Computed values

YHCl2 (space group P63/mmc) (+0.5% uniaxial strain along [1-100]) was studied in LDA, where its computed band gap equals 3.84 eV.

Within SevenNet-0 (machine-learned potential), VMo3 (space group Fm-3m) is found to have a shear modulus (Hill average) of 22.45 GPa, a Young's modulus (Hill average) of 65.45 GPa, an elastic constant C11 of 329.8 GPa, an elastic constant C12 of 220.7 GPa, an elastic constant C44 of 11.16 GPa and a Poisson's ratio (Hill average) of 0.458.

orthorhombic AgCr2N (space group Pmmn) was studied in PBEsol (remark: not the ground state; without LO-TO splitting), where its highest zone-center phonon frequency equals 606 cm⁻¹.

C2H6Cd (space group P21/c) (at 2 GPa) was studied in vdW-DF (remark: doubtful), where its hole mass (harmonic mean over directions) equals 2.309 m_e.

orthorhombic ZrHf2GeO8 (space group Cmmm) was studied in DD-RSH-CAM, where its computed band gap equals 5.29 eV.

orthorhombic ordered Zr0.5Ti0.5O2 (space group Pmmm) (-1.2% strain applied along the [010] axis) was studied in r2SCAN, where its lattice constant a equals 3.140 Å, its lattice constant b equals 6.609 Å, its lattice constant c equals 6.721 Å, its density equals 4.836 g/cm³, its mean distance to the nearest neighbour equals 2.003 Å and its shortest distance from O to its first shell of neighbours equals 1.940 Å. In experiments on unstrained Zr0.5Ti0.5O2 (orthorhombic, Pbcn), the density is 5.15 g/cm³ (theoretical density from unit cell).

tetragonal Co3GeO4 (space group I-42m) was studied in PBEsol, where its volume equals 11.2 Å³ per atom.

Within PBEsol, rhombohedral Pb4MgS2Se3 (space group R3m) is found to have a hole mass (harmonic mean over directions) of 0.702 m_e.

hexagonal CaBaSbH (space group P63mc) was studied in PBEsol, where its volume equals 31.3 Å³ per atom.

Within MS0, CrAsSiO (space group Pmmn) (spins up-up-down-down) is found to have a computed band gap of 0.00 eV.

Within TPSS, cubic CaSiO3 perovskite (space group Pm-3m) (-2.25% (001) biaxial strain, out-of-plane dimension fixed) is found to have a hole mass (harmonic mean over directions) of 0.875 m_e.

tetragonal V2C (space group I4/mcm) was studied in PET-OMAD-S (machine-learned potential), where its lowest optical phonon at the zone centre (negative if imaginary) equals 181.1 cm⁻¹.

Within r2SCAN, trigonal Au7PdNi (space group P-31m) is found to have a volume of 16.5 Å³ per atom.

Within HSE06, tetragonal SrLi2GeSe4 (space group I-42m) is found to have a computed smallest direct gap of 2.278 eV and a median energy of the optical transitions of 6.617 eV.

full-Heusler Ni2MnSb was studied in LDA, where its density of states within about 0.2 eV of the Fermi level equals 0.558 states/eV per atom, its mean Fermi velocity equals 4.474 10⁵ m/s, its spin polarisation near the Fermi level equals -10.06 % and its largest spin moment on one atom equals 3.391 μB.

Within HSE06, monoclinic Zn8HgBeSe6Te4 (space group C2) is found to have a computed band gap of 1.86 eV.

rhombohedral Zn2HgBe2Se5 (space group R3m) (-1.5% strain applied along the [11-20] axis) was studied in PBEsol, where its mean electron effective mass equals 0.11 electron masses.

Within AM05, trigonal Hf3B2N (space group P-3m1) is found to have a density of states within about 0.2 eV of the Fermi level of 0.267 states/eV per atom.

Within r2SCAN+D3(BJ), SiCl4 (space group I-43m) is found to have a hole mass (harmonic mean over directions) of 2.210 m_e.

rhombohedral AgI3 (space group R-3m) was studied in GFN1-xTB (tight binding), where its volume equals 38.3 Å³ per atom.

Within HSE06, Sr2ZnGeN (space group P21/m) (remark: without LO-TO splitting) is found to have a highest zone-center phonon frequency of 571 cm⁻¹.

tetragonal AlNi5Co (space group I4mm) was studied in r2SCAN, where its volume equals 10.9 Å³ per atom.

Within PBEsol, trigonal Mo4Cr2Ta3 (space group P-3m1) (+2.25% strain applied along the [1-100] axis) is found to have a density of states within about 0.2 eV of the Fermi level of 0.585 states/eV per atom, an energy relative to the unstrained cell of 5.122 meV/atom and a uniaxial stress, positive in tension of 4.745 GPa.

Within r2SCAN, monoclinic ordered PbMg0.5Zn0.5Se2 (space group Pm) is found to have a mean electron effective mass of 0.55 electron masses.